DFT results

formula; space group; system; theory; remark; result; lab value
AsCa₂H; P4/nmm, No. 129; -; r2SCAN; -; E_f -1.1 eV per atom; -
BiCaO₃; R3, No. 146; Na-on-Ca substitution (site 2 of 2), dopant: Na, 25%; PBEsol+D3(BJ); -; "total magnetization of the cell 0.912 Bohr magnetons; highest spin magnetic moment among all atomic sites 0.147 Bohr magnetons"; -
CoNi₃Si₄Yb₂; C222, No. 21; -; PBEsol; -; "mass density 8.049 g/cm3; ⟨dNN⟩ 2.404 Å; a-axis lattice constant 5.461 Å; unit cell dimension b 9.624 Å; c-axis lattice parameter 5.445 Å; average distance from Ni to its 4 nearest neighbors 2.271 Å"; -
PdYZn(10-10) slab; P-62m, No. 189; 18.7 Å thick; r2SCAN+D3(BJ); -; γ_surf 1.7 J/m2; -
Ag2Al2SSe3; C2; Te substituting for S, 1 in 4; PBEsol; -; ΔE_sub 1.1 eV; -
AuCuRb₂Te₂; -; (100) thin film, with a thickness of about 8 Å, orientation given in the ordered crystal's own axes; r2SCAN; -; spectral absorptance of the suspended film at a wavelength of 193 nm 7.966 %; -
B₆NbSc₂; P6/mmm, No. 191; -; HSE06; -; near-Fermi-level density of states (DOS, window half-width ≈ 0.4 eV) 0.135 states/eV per atom; -
MgSb₂Zr; P-3m1, No. 164; -; r2SCAN; -; "a-axis lattice constant 4.132 Å; c-axis lattice parameter 6.933 Å"; -
Ag4Zn; C2/m; (100) surface, 9.5 Å film; AM05; -; near-Fermi-level density of states (DOS, window half-width ≈ 0.2 eV) 0.284 states/eV per atom; -
galena (lead(II) sulfide); -; Ir-on-Pb substitution, dopant: Ir, 25%; r2SCAN+rVV10; -; "a-axis lattice constant 5.821 Å; ⟨dNN⟩ (dopant site, 6-fold coordination) 2.780 Å; volume change per atom -10.31 %"; -
ordered Si₀.₅Ge₀.₅; Pmm2, No. 25; -; PBEsol; -; "calculated largest spacing between adjacent energy levels near the Fermi level 0.373 eV; calculated energy gap between occupied and unoccupied states 0.373 eV"; Si0.5Ge0.5 (alloy, amorphous): optical gap 1.45 eV (film, hydrogenated a-Si,Ge:H, about 50 at.% Ge, glow discharge, Tauc plot)
AlFe₅Mn₂(100) slab; I4/mmm, No. 139; 3.9 Å thick; PBEsol+SOC; doubtful; γ_surf 2.8 J/m2; -
CoCu₁₀Ni₃; C2, No. 5; -; MACE-MPA-0 (machine-learned potential); -; mean atomic volume 12 Å³ per atom; -
BCo₆Ta₂(111) slab; Fm-3m, No. 225; 4.2 Å thick; r2SCAN; -; calculated VBM–CBM gap 0.0 eV; -
AsBiSr; Cmcm, No. 63; neutral missing Sr atom, relative to the pure elements, supercell of 30 atoms; vdW-DF3-opt1; doubtful: it includes the strain energy of another functional's geometry; ΔEf 3.5 eV; -
B₃C₂Hf₁₅N₁₀; Cm, No. 8; well-separated dopants; PET-OMat-S (machine-learned potential); -; energy of the pair relative to the two isolated defects 0.038 eV; -